DFT results

HSE gives the La$_{2}$CuS$_{4}$(001) surface (space group P2$_{1}$/c) (S termination above Cu, from the bulk band edges) a conduction band minimum below the vacuum level of 3.80 eV.

r²SCAN predicts that the CaMg$_{2}$N$_{2}$(10-11) surface (space group P-3m1) (Mg termination above N, from the bulk band edges) has a conduction band minimum below the vacuum level of 0.43 eV.

HSE predicts that the (100) surface of Al2SiO4F2 (space group Pnma) (ending in half a plane of O2F4 over 2 Al, from the bulk band edges) has a conduction band minimum below the vacuum level of 3.41 eV.

r²SCAN gives the La$_{7}$GdO$_{12}$(101) surface (space group I2$_{1}$2$_{1}$2$_{1}$) (LaO$_{2}$ termination above La$_{3}$O$_{3}$, from the bulk band edges) a conduction band minimum below the vacuum level of 0.53 eV.

HSE predicts that the Ba$_{2}$TiVO$_{6}$(110) surface (space group I4/mmm) (TiVO$_{4}$ termination above Ba$_{2}$O$_{2}$, from the bulk band edges) has a conduction band minimum below the vacuum level of 4.87 eV.

HSE gives the ferroelectric Sn$_{2}$P$_{2}$S$_{6}$(010) surface (half a layer of S termination above half a layer of S and SnP, from the bulk band edges) a conduction band minimum below the vacuum level of 3.57 eV.

HSE predicts that the Ag$_{2}$InGaTe$_{2}$Se$_{2}$(11-1) surface (space group C2) (Te termination above Ga, from the bulk band edges) has a conduction band minimum below the vacuum level of 4.60 eV.

HSE predicts that the Hg$_{2}$CdS$_{3}$(110) surface (space group Cmc2$_{1}$) (Hg$_{2}$S$_{2}$ termination above HgCdS$_{2}$, from the bulk band edges) has a conduction band minimum below the vacuum level of 4.60 eV.

HSE gives the Te$_{2}$SO$_{7}$(110) surface (space group Pmn2$_{1}$) (2 O termination above O, from the bulk band edges) a conduction band minimum below the vacuum level of 3.35 eV.

r²SCAN+rVV10 predicts that the (101) surface of stannite Cu2ZnSiTe4 (space group I-42m) (ending in half a plane of Zn over Te, from the bulk band edges) has a conduction band minimum below the vacuum level of 4.30 eV.

r²SCAN+U predicts that the Sr$_{4}$ScMoO$_{8}$(001) surface (space group P2/m) (2 O termination above 2 Sr, from the bulk band edges) has a conduction band minimum below the vacuum level of 2.16 eV.

r²SCAN gives the (001) surface of Na2H4Te2O7 (space group P-1) (ending in NaO over O, from the bulk band edges) a conduction band minimum below the vacuum level of 1.79 eV.

r²SCAN predicts that the Tl$_{2}$AlF$_{5}$(100) surface (space group Cmcm) (half a layer of Tl termination above F, from the bulk band edges) has a conduction band minimum below the vacuum level of 2.02 eV.

r²SCAN+rVV10 predicts that the HfSe$_{3}$(110) surface (space group Cmcm) (Se termination above Se and Hf, from the bulk band edges) has a conduction band minimum below the vacuum level of 4.77 eV.

r²SCAN predicts that the Rb$_{2}$Cu$_{2}$TiS$_{4}$(001) surface (space group P4$_{2}$/mcm) (half a layer of Rb termination above 2 S, from the bulk band edges) (remark: The ionisation energy lies outside the usual range, so it may be wrong) has a conduction band minimum below the vacuum level of -0.15 eV.

HSE predicts that the SrCaTi$_{2}$O$_{6}$(210) surface (space group Pmc2$_{1}$) (O termination above O, O and SrCaTi$_{2}$, from the bulk band edges) has a conduction band minimum below the vacuum level of 3.70 eV.

HSE gives the Sr$_{4}$SnSe$_{5}$(100) surface (space group I4) (SrSe termination above SrSe, SrSe and SrSe, from the bulk band edges) a conduction band minimum below the vacuum level of 1.71 eV.

r²SCAN predicts that the tetragonal LaOF(101) surface (space group P4/nmm) (OF termination above La, from the bulk band edges) has a conduction band minimum below the vacuum level of 0.92 eV.

r²SCAN predicts that the CsBeAsO$_{4}$(110) surface (space group Pna2$_{1}$) (half a layer of O termination above 2 Cs, from the bulk band edges) has a conduction band minimum below the vacuum level of 1.31 eV.

HSE gives the WMoO$_{6}$(100) surface (space group Amm2) (half a layer of O termination above WO$_{2}$, from the bulk band edges) a conduction band minimum below the vacuum level of 6.01 eV.

r²SCAN gives the Mg$_{3}$Sn$_{2}$O$_{7}$(110) surface (space group Cmc2$_{1}$) (O termination above Mg, from the bulk band edges) a conduction band minimum below the vacuum level of 4.03 eV.

r²SCAN+rVV10 gives the cubic BaCl$_{2}$(110) surface (space group Fm-3m) (BaCl$_{2}$ termination above BaCl$_{2}$, from the bulk band edges) a conduction band minimum below the vacuum level of 0.96 eV.

HSE predicts that the kesterite ZnAg2GeS4(112) surface (S-terminated, with 2 S beneath, from the bulk band edges) has a conduction band minimum below the vacuum level of 4.76 eV.

HSE gives the (010) surface of Cu2HgSiS4 (space group Pmn21) (ending in 2 S over 2 Cu, from the bulk band edges) a conduction band minimum below the vacuum level of 4.21 eV.